r2SCAN meta-GGA run on monoclinic In₅Al₂As₄Sb₃ (Cm, no. 8), neutral arsenic on the antimony site (next to 4 In), 28-atom cell, μi = μi(pure element) finished: E_f = -0.39 eV
r²SCAN+SOC run on tetragonal NaLiPo (P4/nmm, no. 129), neutral polonium vacancy defect, 24-atom cell, μi = μi(pure element) (remark: doubtful: it includes the strain energy of another functional's geometry) finished: E_f = 3.55 eV
DFT (PBEsol) run on Pd6S (P-31c), neutral Pd-on-S antisite, 42-atom cell, Pd-rich finished: E_f = 3.44 eV
BEEF-vdW run on trigonal LiAcSbH (P3m1, no. 156), neutral actinium vacancy defect, 32-atom cell, μi = μi(pure element) finished: E_f = 6.29 eV
HSE06 hybrid DFT run on rhombohedral MnB₂TiO₆ (R3̄, no. 148), neutral lithium interstitial, 40-atom cell, μi = μi(pure element) (remark: doubtful: it includes the strain energy of another functional's geometry) finished: E_f = 0.53 eV
HSE06 hybrid DFT run on tetragonal Ti₂MnIr₂NiAl₂ (P4̄m2, no. 115), neutral iridium vacancy defect (site 1 of 2), 32-atom cell, μi = μi(pure element) (remark: doubtful: it includes the strain energy of another functional's geometry) finished: E_f = 4.04 eV
r2SCAN meta-GGA run on monoclinic WGeAs (C2/m, no. 12), neutral germanium interstitial, 36-atom cell, μi = μi(pure element) finished: E_f = 4.31 eV
SCAN+rVV10 run on GeSiO4 (P2221), neutral O vacancy (next to 2 Si), 24-atom cell, from the pure elements finished: E_f = 5.71 eV
BEEF-vdW run on tetragonal Nb₂PtNi (P4/mmm, no. 123), neutral platinum on the niobium site, 32-atom cell, μi = μi(pure element) (remark: doubtful: it includes the strain energy of another functional's geometry) finished: E_f = -0.14 eV
HSE06 hybrid DFT run on La2Ag3CuAl4 (P-4m2), neutral Cu-on-Ag antisite (4-fold site), 40-atom cell, from the pure elements (remark: doubtful: it includes the strain energy of another functional's geometry) finished: E_f = -0.13 eV
r2SCAN meta-GGA run on Ag8Ga (I4/mmm), neutral H interstitial, 27-atom cell, Ga-rich finished: E_f = 0.75 eV
r²SCAN+rVV10 run on trigonal YCu₂As₂ (P3̄m1, no. 164), neutral yttrium vacancy defect, 30-atom cell, μi = μi(pure element) finished: E_f = 5.40 eV
HSE06 hybrid DFT run on tetragonal Sr₂Zn₃Ga₄Ge (P4̄m2, no. 115), neutral germanium on the gallium site (site 3 of 3), 30-atom cell, μi = μi(pure element) (remark: doubtful: it includes the strain energy of another functional's geometry) finished: E_f = 0.15 eV
OFR2 run on rhombohedral Ti₃Nb₂Al₂ (R3̄m, no. 166), neutral niobium on the titanium site (next to 6 Al, 2 Nb and 6 Ti), 28-atom cell, μi = μi(pure element) (remark: doubtful: it includes the strain energy of another functional's geometry) finished: E_f = 0.19 eV
r2SCAN meta-GGA run on monoclinic HfTiSe₃Te (Pm, no. 6), neutral selenium vacancy defect (site 2 of 3), 24-atom cell, μi = μi(pure element) (remark: doubtful: it includes the strain energy of another functional's geometry) finished: E_f = 2.84 eV
r²SCAN+D3(BJ) run on monoclinic I (C2, no. 5), neutral lattice vacancy (site 3 of 4), 24-atom cell, μi = μi(pure element) finished: E_f = 0.79 eV
r2SCAN meta-GGA run on tetragonal Ba₂ZnIn₃Ga₄ (P4̄m2, no. 115), neutral gallium vacancy defect (site 3 of 3), 30-atom cell, μi = μi(pure element) finished: E_f = 1.25 eV
vdW-DF3-opt1 run on TiMoCu (P4/nmm), neutral Cu-on-Ti antisite, 24-atom cell, from the pure elements (remark: doubtful: it includes the strain energy of another functional's geometry) finished: E_f = 1.35 eV
r2SCAN meta-GGA run on rhombohedral La₈GeSe₄S₃ (R3̄m, no. 166), neutral germanium interstitial, 32-atom cell, μi = μi(pure element) finished: E_f = 2.36 eV
DFT (PBEsol) run on HfMn3Pt12 (P4/mmm), neutral Pt vacancy (site 2 of 5), 32-atom cell, from the pure elements finished: E_f = 2.00 eV
DFT-LDA run on KTaO3 (C2/c), neutral Ta vacancy (4-fold site), 40-atom cell, from the pure elements (remark: doubtful: it includes the strain energy of another functional's geometry) finished: E_f = 12.13 eV
optB86b-vdW run on tetragonal CuMn₄GaSe₈ (I4̄m2, no. 119), neutral selenium vacancy defect (next to 1 Ga and 3 Mn), 28-atom cell, μi = μi(pure element) (remark: doubtful: it includes the strain energy of another functional's geometry) finished: E_f = 1.92 eV
r2SCAN meta-GGA run on orthorhombic Mg₂Ir₂Al (Immm, no. 71), neutral iridium vacancy defect, 30-atom cell, μi = μi(pure element) finished: E_f = 1.88 eV
r²SCAN+D4 run on trigonal Ba₂Sr₇ (P3̄1m, no. 162), neutral barium on the strontium site (next to 2 Ba and 10 Sr), 27-atom cell, Sr-rich growth conditions finished: E_f = -0.07 eV
r²SCAN+SOC run on hexagonal V₂RhC (P6₃/mmc, no. 194), neutral vanadium vacancy defect, 32-atom cell, μi = μi(pure element) (remark: doubtful: it includes the strain energy of another functional's geometry) finished: E_f = 3.82 eV
SevenNet-l3i5 (machine-learned potential) run on monoclinic Au₄In (C2/m, no. 12), neutral nitrogen interstitial, 30-atom cell, In-rich growth conditions finished: E_f = 2.75 eV
HSE06 hybrid DFT run on tetragonal Ag₂HgGeTe₄ (I4̄, no. 82), neutral mercury vacancy defect, 32-atom cell, μi = μi(pure element) finished: E_f = 2.01 eV
DFT (PBEsol) run on hexagonal SrCaNi₄Sn₂ (P6̄m2, no. 187), neutral nickel vacancy defect (7-fold site), 32-atom cell, μi = μi(pure element) finished: E_f = 0.33 eV
SevenNet-l3i5 (machine-learned potential) run on Ti4SnBiN2 (P-6m2), neutral Bi vacancy, 32-atom cell, from the pure elements finished: E_f = 0.24 eV
r2SCAN meta-GGA run on Ti4C3O (Cmmm), neutral C vacancy (site 2 of 2), 32-atom cell, from the pure elements finished: E_f = 1.19 eV
MACE-MPA-0 (machine-learned potential) run on trigonal Ti₂NbRu₆Al₃ (P3̄m1, no. 164), neutral aluminum on the ruthenium site (next to 4 Al, 1 Nb and 3 Ti), 36-atom cell, μi = μi(pure element) finished: E_f = 0.75 eV
HSE06 hybrid DFT run on tetragonal Ba₂Au₃AgGa₄ (P4̄m2, no. 115), neutral barium vacancy defect, 30-atom cell, μi = μi(pure element) (remark: doubtful: it includes the strain energy of another functional's geometry) finished: E_f = 3.15 eV